Calculated properties

Q: What does r2SCAN give for Cu3Al [I4/mmm]?
A: The spectral width of the indefinite-permittivity range is 0.00 eV and the interband ε2 averaged over 800–2500 nm is 11.

Q: What does r2SCAN give for La6CoIrPt2 [No. 146]?
A: The spectral width of the indefinite-permittivity range is 0.00 eV and the interband ε2 averaged over 800–2500 nm is 38.

Task: estimate the r2SCAN result for Mg3Ag13 [No. 99].
Answer: spectral width of the indefinite-permittivity range 0.00 eV and interband ε2 averaged over 800–2500 nm 30

Q: What does r2SCAN give for BaMg3Al [No. 11]?
A: The spectral width of the indefinite-permittivity range is 0.00 eV and the interband ε2 averaged over 800–2500 nm is 36.

Q: What does r2SCAN give for Sr4Ir3C5 [No. 12]?
A: The spectral width of the indefinite-permittivity range is 0.72 eV and the interband ε2 averaged over 800–2500 nm is 9.1.

Q: What does r2SCAN give for Sc3P2Se [No. 139]?
A: The spectral width of the indefinite-permittivity range is 0.00 eV and the interband ε2 averaged over 800–2500 nm is 2.7.

Task: estimate the r2SCAN result for Mg2Cu [No. 70].
Answer: spectral width of the indefinite-permittivity range 0.00 eV and interband ε2 averaged over 800–2500 nm 72

Task: estimate the r2SCAN result for ScNiIn2 [No. 139].
Answer: spectral width of the indefinite-permittivity range 0.00 eV and interband ε2 averaged over 800–2500 nm 40

Task: estimate the r2SCAN result for Pt2GaSn [No. 187].
Answer: spectral width of the indefinite-permittivity range 0.28 eV and interband ε2 averaged over 800–2500 nm 9.0

Task: estimate the r2SCAN result for Ti3NbSn2N2 [No. 156].
Answer: spectral width of the indefinite-permittivity range 0.00 eV and interband ε2 averaged over 800–2500 nm 35

Q: What does r2SCAN give for Ca2LaIr9 [R-3m]?
A: The spectral width of the indefinite-permittivity range is 0.00 eV and the interband ε2 averaged over 800–2500 nm is 64.

Q: What does r2SCAN give for Ni4GaAl [No. 12]?
A: The spectral width of the indefinite-permittivity range is 0.00 eV and the interband ε2 averaged over 800–2500 nm is 31.

Q: What does r²SCAN+rVV10 give for Y5SiTe5 [No. 12]?
A: The spectral width of the indefinite-permittivity range is 0.04 eV and the interband ε2 averaged over 800–2500 nm is 2.4.

Task: estimate the r2SCAN result for LaNi2SnGe [No. 129].
Answer: spectral width of the indefinite-permittivity range 0.00 eV and interband ε2 averaged over 800–2500 nm 27

Q: What does r2SCAN give for ZnAl2 [No. 139]?
A: The spectral width of the indefinite-permittivity range is 0.00 eV and the interband ε2 averaged over 800–2500 nm is 26.

Task: estimate the r2SCAN result for VCr2Ni9 [No. 123].
Answer: spectral width of the indefinite-permittivity range 0.00 eV and interband ε2 averaged over 800–2500 nm 57

Q: What does r2SCAN give for Sr4IrZn3 [No. 25]?
A: The spectral width of the indefinite-permittivity range is 0.00 eV and the interband ε2 averaged over 800–2500 nm is 30.

Q: What does r2SCAN give for Ca4AgGa [No. 15]?
A: The spectral width of the indefinite-permittivity range is 0.00 eV and the interband ε2 averaged over 800–2500 nm is 35.

Task: estimate the r2SCAN result for Hf2N [I41/amd].
Answer: spectral width of the indefinite-permittivity range 0.00 eV and interband ε2 averaged over 800–2500 nm 27

Q: What does r2SCAN give for SrNiRhSn2 [No. 129]?
A: The spectral width of the indefinite-permittivity range is 0.00 eV and the interband ε2 averaged over 800–2500 nm is 39.

Q: What does r2SCAN give for Sc2MgHfN [P4/mmm]?
A: The spectral width of the indefinite-permittivity range is 0.00 eV and the interband ε2 averaged over 800–2500 nm is 19.

Q: What does r2SCAN give for Y5Rh4Au [No. 123]?
A: The spectral width of the indefinite-permittivity range is 0.00 eV and the interband ε2 averaged over 800–2500 nm is 33.

Q: What does r2SCAN give for Sr4Sn5Ge2 [No. 10]?
A: The spectral width of the indefinite-permittivity range is 0.00 eV and the interband ε2 averaged over 800–2500 nm is 33.

Task: estimate the r2SCAN result for BaPt2In2 [No. 15].
Answer: spectral width of the indefinite-permittivity range 0.00 eV and interband ε2 averaged over 800–2500 nm 32